Computed values

the reactant complex of the gas-phase reaction Mo(CO)5 + SiF(OH)(OSiH3)2 → MoH(OSiF(OSiH3)2)(CO)5 (singlet; second reactant: a molecular model of a silanol beside a fluoride; surface modeled: silica) was studied in PW6B95-D3(BJ)//ωB97X-D3(BJ) (remark: not checked against measurements), where its enthalpy at 298 K relative to the separated reactants equals -90.5 kJ/mol.
a lone Cu adatom on two epitaxial Pd monolayers strained to the in-plane lattice of the underlying Mo(110) was studied in r²SCAN+rVV10 (remark: the adatom is partly embedded, or the surface buckles under it; probably depends on the cell's size; the added element's arrangement is assumed), where its distance to the nearest Pd atom (at its lowest site) equals 2.44 Å, its height above the clean surface's outermost atom (at its lowest site) equals 1.52 Å, its Bader charge (at its lowest site) equals 0.25 e and its magnitude of its Hirshfeld spin moment (at its lowest site) equals 0.00 μB.
Within r²SCAN+rVV10, HCOOH adsorbed on fluorinated α-Al2O3(0001), with 15.3 bridging F per nm² (coverage 0.73 per nm², intact) (remark: not checked against measurements) is found to have an adsorption energy (negative if bound) of -0.28 eV.
Within DFT-r2SCAN, a sulfur substitutional on oxygen (S$_{O}$) in monoclinic ordered Hf$_{0.5}$Zr$_{0.5}$O$_2$ (space group Pc, #7) (ordered phase of the alloy, minimum-energy defect configuration at each q) (remark: not checked against measurements) is found to have a relaxation volume (charge +2, Fermi level at the valence band top) of 13.9 Å³, a relaxation volume (charge +2, Fermi level at the conduction band bottom) of 18.1 Å³, a slope of the formation energy with tensile biaxial strain in the (001) plane (charge +2, Fermi level at the valence band top) of -235 meV/% and a slope of the formation energy with tensile strain under uniaxial stress along [100] (charge +2, Fermi level at the valence band top) of -66 meV/%.
Within PBE0-D3(BJ)//ωB97X-D3(BJ), the gas-phase dipolar dissociation e⁻ + Mn(CO)$_2$ → Mn(CO)⁻ + CO⁺ + e⁻ (remark: not checked against measurements) is found to have a thermochemical threshold energy at 0 K of 14.50 eV.
Within LAK on r²SCAN geometries, a Zn atom (neighbours O at 1.89, 1.97 and 2.04 Å; nearest metal Ga at 2.61 Å; 2.54 Å from the defect) at an O vacancy holding one H (charge 0; as H on metal; the missing O was bonded to 2 Ga and 1 Zn; nearest metals Ga at 1.9 Å, Ga at 2.0 Å, Ga at 2.5 Å, Zn at 2.5 Å and Zn at 3.1 Å) in a-Ga-Zn-O (cation ratio Ga:Zn = 1:5) (remark: a learned potential made the glass; this form is never the stable one in HSE06) is found to have a net s spin on the atom (in its PAW sphere) of 0.023 electrons, a net p spin on the atom (in its PAW sphere) of 0.027 electrons and a net d spin on the atom (in its PAW sphere) of 0.033 electrons.
Within binary-encounter-Bethe (BEB) theory on Hartree-Fock orbitals with an ωB97M-V threshold, gaseous Ta(NtBu)F3 (name: (tert-butylimido)trifluorotantalum) (remark: not checked against measurements; Hartree-Fock's electronic state may differ from DFT's) is found to have a total electron-impact ionization cross section at 10 eV of 0.0637 Å², a total electron-impact ionization cross section at 12 eV of 0.544 Å², a total electron-impact ionization cross section at 15 eV of 1.52 Å², a total electron-impact ionization cross section at 20 eV of 4.68 Å², a total electron-impact ionization cross section at 30 eV of 10.6 Å² and a total electron-impact ionization cross section at 50 eV of 16.1 Å².
the elementary step COH* → CO* + H* at the Ni/Si-terminated (111) surface of NiSi was studied in harmonic transition-state theory on rev-vdW-DF2 (remark: this method missed its lab check on barriers), where its log10 of the forward rate constant in s⁻¹ (200 °C) equals 8.7, its log10 of the forward rate constant in s⁻¹ (300 °C) equals 9.3, its log10 of the forward rate constant in s⁻¹ (400 °C) equals 9.7 and its log10 of the backward rate constant in s⁻¹ (300 °C, per site at unit coverages) equals 0.4.